Formula & Symmetry & Case & Method & Remark & E_f [eV] \\
\hline
PdInSn & P3m1 & neutral Sn-on-In antisite, 27-atom cell, from the pure elements & r²SCAN & doubtful: it includes the strain energy of another functional's geometry & 0.09 \\
Fe6PtNi & P4/mmm & neutral Fe vacancy (next to 8 Fe), 32-atom cell, from the pure elements & GGA-PBE & - & 1.62 \\
GeBiSb3Se7 & P3m1 & neutral Se(Sb) defect (site 3 of 3), supercell size: 36 atoms, reference: pure elements & r²SCAN & doubtful: it includes the strain energy of another functional's geometry & 1.56 \\
IrRu & R-3m & neutral Va(Ir) defect, Ru-rich limit, 32-atom supercell & GGA-PBE & - & 2.60 \\
schiavinatoite (BNbO4) & - & neutral Va(B) defect, supercell size: 36 atoms, reference: pure elements & GGA-PBE & - & 10.70 \\
PdSe2 & Pa-3 & neutral Se vacancy, 24-atom cell, Pd-rich & PET-MAD-S 1.6 (machine-learned potential) & - & 0.76 \\
ordered Ge0.875Si0.125 & Cmm2 & neutral Va(Ge) defect (site 3 of 5), Ge-rich limit, 32-atom supercell & optB88-vdW & doubtful: it includes the strain energy of another functional's geometry & 1.69 \\
ordered AlSe0.5S0.5 & P-6m2 & neutral Va(S) defect, supercell size: 32 atoms, reference: pure elements & DFT-LDA & doubtful: it includes the strain energy of another functional's geometry & 3.97 \\
ordered WGe0.75Si1.25 & Pm & neutral Si(W) defect (site 1 of 4), supercell size: 24 atoms, reference: pure elements & GGA-PBEsol & - & 4.15 \\
AlScIn2O6 & P-6m2 & neutral Va(O) defect (next to 3 Al), supercell size: 40 atoms, reference: pure elements & GGA-PBE & doubtful: it includes the strain energy of another functional's geometry & 6.19 \\
SiO2 & Ima2 & neutral O vacancy (site 3 of 3), 36-atom cell, O-rich & GGA-PBEsol & - & 5.35 \\
TiHfSe2Te2 & P3m1 & neutral Hf(Ti) defect, supercell size: 24 atoms, reference: pure elements & PBE+D3(BJ) & - & -0.46 \\
InZnScO4 & R3m & neutral O(i) defect, in-plane strain: +3% biaxial, plane: (0001), cell size: 28 atoms, μ_i = μ_i(pure element) & SevenNet-l3i5 (machine-learned potential) & - & 1.14 \\
PtNi2Cu2Al5 & P3m1 & neutral Al-on-Cu antisite (next to 7 Al, 3 Cu and 1 Pt), 30-atom cell, from the pure elements & MACE-MPA-0 (machine-learned potential) & - & -0.23 \\
Ge7C & P3m1 & neutral Va(Ge) defect (site 7 of 7), C-rich limit, 32-atom supercell & PET-OMat-S (machine-learned potential) & - & 2.17 \\
Ir7Sc4Si6 & Im-3m & neutral He(i) defect, supercell size: 34 atoms, reference: pure elements & r²SCAN & - & 2.65 \\
Hf2TaC3 & P-3m1 & neutral Hf vacancy, 24-atom cell, from the pure elements & PET-MAD-S 1.6 (machine-learned potential) & - & 7.73 \\
Cd3SSeTe & P3m1 & neutral Va(Se) defect, supercell size: 24 atoms, reference: pure elements & PET-OMat-S+D3(BJ) (machine-learned potential) & - & 2.61 \\
Zn3Cd3SSe5 & P3m1 & neutral S(Se) defect (site 2 of 5), supercell size: 36 atoms, reference: pure elements & PET-OMAD-S (machine-learned potential) & - & -0.26 \\
ordered Si0.5Ge0.5 & Imm2 & neutral Va(Ge) defect, strained biaxially by -1% in the (001) plane, i.e. {100} in the tetragonal setting, cell of 32 atoms, silicon-rich & SCAN & doubtful: it includes the strain energy of another functional's geometry & 3.72 \\
Hf2GeSiO8 & C2 & neutral Va(O) defect (next to 1 Ge), supercell size: 24 atoms, reference: pure elements & r²SCAN & - & 4.38 \\
MoSSe & P-6m2 & neutral Va(Mo) defect (next to 6 Se), supercell size: 24 atoms, reference: pure elements & r²SCAN+D3(BJ) & - & 5.56 \\
ordered RuGe0.25Si0.75 & R3 & neutral Va(Ru) defect (next to 1 Ge, 6 Ru and 6 Si), supercell size: 32 atoms, reference: pure elements & PET-OMAD-S (machine-learned potential) & - & 1.29 \\
MgHg2N2 & P-3m1 & neutral N vacancy, 35-atom cell, from the pure elements & GGA-PBE & - & -3.18 \\
In2AgNa3 & Fd-3m & neutral Va(In) defect, supercell size: 24 atoms, reference: pure elements & GGA-PBEsol & - & 1.05 \\
CoNi3Si8 & Pm-3m & neutral Co-on-Ni antisite, 24-atom cell, from the pure elements & SevenNet-l3i5 (machine-learned potential) & - & -0.59 \\
ordered Ga0.5Al1.5O3 & R3 & neutral Al(Ga) defect, supercell size: 40 atoms, reference: pure elements & MACE-MPA-0 (machine-learned potential) & - & -2.88 \\
Mg2Li3 & P-1 & neutral Va(Li) defect (next to 10 Li and 4 Mg), Li-rich limit, 35-atom supercell & GGA-PBEsol & doubtful: it includes the strain energy of another functional's geometry & 0.72 \\
Si2CGe & R3m & neutral Va(Si) defect (4-fold site), supercell size: 28 atoms, reference: pure elements & DFT-LDA & - & -2.07 \\
D019 YAl3 & P63/mmc & neutral Y vacancy, 24-atom cell, Al-rich & GGA-PBEsol & - & 1.42 \\
Si2GeN4 & P1 & neutral Va(N) defect (site 8 of 16), supercell size: 28 atoms, reference: pure elements & PET-OMat-S (machine-learned potential) & - & 3.79 \\
Ti2Zr & P6/mmm & neutral Va(Ti) defect, Zr-rich limit, 36-atom supercell & PET-OMAD-S (machine-learned potential) & - & 1.64 \\